First-principles data

* Si2 adsorbed on Al/Ir-terminated IrAl(110): r2SCAN+rVV10//rev-vdW-DF2 (remark: the same calculation in rev-vdW-DF2 missed its lab check) formation energy (against SiH4(g) and H2(g)) -1.02 eV
* amorphous Al2O3 with 7.2 OH per nm², reaction O-[C4H12NSi]* + HfCl4 → O-HfCl3* + [C4H12NSi]Cl at a full inhibitor layer of bis(dimethylamino)dimethylsilane (bound by SiMe2(NMe2)2 + H* → SiC4H12N* + C2H7N; 1.8 per nm²), less one molecule per cell,, 1.11 nm² cell, gas at 10 Pa: transition-state theory on optB88-vdW//r2SCAN+rVV10 (remark: not checked against measurements; an unconfirmed saddle; one patch of a glass that a learned potential made; the slab has a lower form; with estimated vibrations) log10 of the net rate per site in s⁻¹, ignoring competing reactions (150 °C) -16.3, log10 of the net rate per site in s⁻¹, ignoring competing reactions (250 °C) -10.7, log10 of the net rate per site in s⁻¹, ignoring competing reactions (350 °C) -6.8
* hexagonal TaB<sub>2</sub>, relaxed using the r2SCAN functional: r2SCAN product ρλ of resistivity and mean free path (constant mean free path, along a) 5.85 ×10⁻¹⁶ Ω m², product ρλ of resistivity and mean free path (constant mean free path, along c) 5.55 ×10⁻¹⁶ Ω m², product ρλ of resistivity and mean free path (constant mean free path, from the conductivity's mean over directions) 5.75 ×10⁻¹⁶ Ω m²
* Ti in place of one Ni atom in the top plane of the ferromagnetic Ni(111) surface: rev-vdW-DF2 height of Ti above the clean surface's top atoms 0.13 Å, displacement of Ti from the lattice site 0.13 Å, distance from Ti to the nearest Ni 2.48 Å, Bader charge of Ti 1.22 e, change in the slab's magnetic moment -3.6 μB, largest displacement of a host atom 0.04 Å
* fcc Cu(111) / 7 atomic planes of Ta-terminated rock-salt TaN(111) / 3 atomic planes of bcc Ta(110) / fcc Cu(111) junction, listed from the bottom up, matched at 19:13:14:19 surface cells, strained by up to 3.9%, each crystal's close-packed rows turned from the last one's by 10° then 16° then 7°, the two leads aligned: r2SCAN (remark: an idealized interface) interlayer spacing (between the Ta and the upper Cu) 2.32 Å, shortest Ta-Cu distance (between the Ta and the upper Cu) 2.53 Å
* non-crystalline In–Ga–Zn oxide with [In]:[Ga]:[Zn] = 2:1:1, O atom (neighbours Ga at 1.81 Å (which has 4 O), Zn at 1.93 Å (4 O), In at 2.12 Å (6 O)), quenched configuration 4, free of defects, after an energy-lowering rearrangement, broadening width 1 eV, measured ZnO peak used as the energy calibration standard: r2SCAN with half a core hole (remark: not checked against measurements; a learned potential made the glass) peak cross-section of the O K-edge absorption (the only peak) 1.13 Mb
* gaseous InMe2(NEtMe)⁻, doublet, anion of: (ethylmethylamido)dimethylindium: ωB97X-D3(BJ) In-C distance (center to ligand) 2.221 Å, In-N distance 2.154 Å, C-In-C angle 110 degrees, smallest C-In-N angle 103 degrees, largest C-In-N angle 109 degrees
* an adatom of Y on free-standing monolayer 1T-SnS2: rev-vdW-DF2 (remark: a shallow level, mostly set by the cell's size; depends on the cell's size; such values missed their lab check) transition level above valence band (+1/0) 1.12 eV, transition level below conduction band (+1/0) 0.37 eV, transition level relative to the vacuum level (+1/0) -5.83 eV
* gaseous TaOCl3, name: trichlorooxotantalum: ωB97X-D3(BJ) zero-point energy 0.193 eV, lowest harmonic wavenumber 106 cm-1, highest harmonic wavenumber 1053 cm-1
* a-La<sub>2</sub>O<sub>3</sub> on a-SiO<sub>2</sub>, Si atom (bonded to 4 O at 1.62 to 1.63 Å; 5.8 Å into the amorphous SiO2 from the interface) in a stack: r2SCAN ΔSCF on HSE06 geometries (remark: atoms' shifts narrowly missed their lab check; one small model of the interface; the frozen core made Si's shifts 12% too large in test molecules) core-level Si 2p binding-energy shift (relative to the mean line inside the amorphous SiO2) -0.13 eV
* non-crystalline In–Ga–Zn oxide with [In]:[Ga]:[Zn] = 2:2:1, O atom (bonded to 2 In and 2 Ga at 1.88 to 2.40 Å), non-defective cell, melt-quench realization 4: r2SCAN (remark: such values missed their lab check; a learned potential made the glass; the sign means little, as η is near 1) quadrupole coupling C_Q of ¹⁷O 1.36 MHz, field-gradient asymmetry η 0.91
* amorphous Ga-Zn mixed oxide with a molar Ga-to-Zn ratio of 5:1, O atom (bonded to 2 Ga at 1.79 Å), non-defective cell, melt-quench realization 2: r2SCAN (remark: such values missed their lab check; a learned potential made the glass) quadrupole coupling C_Q of ¹⁷O -5.42 MHz, field-gradient asymmetry η 0.76
* bare W(110), reaction Si(OH)(OtBu)3 → Si(OtBu)3* + OH* (Si(OH)(OtBu)3 = tris(tert-butoxy)(hydroxy)silane), 1.13 nm² cell, gas at 10 Pa: transition-state theory on rev-vdW-DF2//r2SCAN+rVV10 (remark: this method missed its lab check on sticking probabilities; crowded by its periodic images; the adsorbed molecule has a nearly broken bond; the saddle may be that of another motion) log10 of the rate constant of the reaction from the adsorbed state in s⁻¹ (250 °C) 12.1
* the reaction CH3CH2CHCH2* → CH3CHCHCH2* + H* on Ir(211): optB88-vdW//rev-vdW-DF2 (remark: the same calculation in rev-vdW-DF2 missed its lab check) activation barrier from the adsorbed reactant 0.21 eV, energy of the transition state relative to the gas-phase reactant -1.88 eV
* (110)-oriented silicon in which every top surface atom carries one H atom, etch step H2O2(g) → H2O (near the surface, with no covalent bond to it) + O (on the site's own Si and its neighbour Si), with the surface's Si-Si parted (the first reaction of H2O2 near the Si-Si back bond of (*Si)(*SiH)2Si(OH)), 1.25 nm² surface cell: HSE06-D3(BJ)//r2SCAN+rVV10 (remark: r2SCAN+rVV10 missed its lab check on barriers; another bond may react more easily) activation barrier (from the adsorbed state) 1.12 eV, transition-state energy (relative to the separated reactants) 0.77 eV, reverse barrier 5.90 eV
* gas-phase dissociative electron attachment e⁻ + Mn(MeCp)(CO)3 → Mn(MeCp)(CO)2⁻ + CO: r2SCAN-D4//ωB97X-D3(BJ) (remark: not checked against measurements; the double hybrid and the other functionals disagree) thermochemical threshold energy at 0 K 0.88 eV